{"formula": "YNb3Fe8", "sg": "P3m1", "xc": "r²SCAN", "shear modulus [GPa]": 80, "E [GPa]": 202}
{"formula": "orthorhombic Th3Se2S", "sg": "Immm, No. 71", "xc": "r²SCAN", "bulk modulus [GPa]": 110}
{"formula": "Li5NiO4", "sg": "Pmmn", "xc": "r2SCAN+U", "ρ_calc [g/cm³]": 2.77}
{"formula": "trigonal Ga2Zn2MnP4", "sg": "P3m1, No. 156", "xc": "r2SCAN+rVV10", "ρ_calc [g/cm³]": 4.41, "formation energy ΔEcp relative to the most competing phases [meV atom⁻¹]": 27, "cohesive energy Ec [eV per atom]": 3.42}
{"formula": "Cu3O4", "sg": "Fm-3m", "xc": "r²SCAN", "magnetic moment [μ_B/atom]": 0.1}
{"formula": "tetragonal Nb2Os2Mg3K7O12F9", "sg": "P4/nmm, No. 129", "xc": "r2SCAN+rVV10", "ΔHf [eV per atom]": -2.8}
{"formula": "cubic lithium borocarbide", "sg": "F-43m, No. 216", "case": "(110) slab", "xc": "r²SCAN", "surface energy per unit area [J/m²]": 0.6}
{"formula": "hexagonal Mo3VN4", "sg": "P-6m2, No. 187", "xc": "r²SCAN", "magnetic moment [μ_B/atom]": 0.0}
{"formula": "monoclinic SnSc2Au2S4", "sg": "Cm, No. 8", "xc": "r2SCAN+rVV10", "formation energy ΔEcp relative to the most competing phases [meV atom⁻¹]": 50}
{"formula": "monoclinic CuLiPO4", "sg": "P21/c, No. 14", "xc": "HSE06", "magnetic moment [μ_B/atom]": 0.0}
{"formula": "tetragonal CrMn2O6", "sg": "P42/mnm, No. 136", "xc": "r2SCAN+U", "average volume per atom [A^3/atom]": 9}
{"formula": "orthorhombic ordered Ba0.25Sr1.75TiTcO6", "sg": "Pmmm, No. 47", "case": "(100) slab", "xc": "r²SCAN", "remark": "may be polar", "surface energy per unit area [J/m²]": 1.8}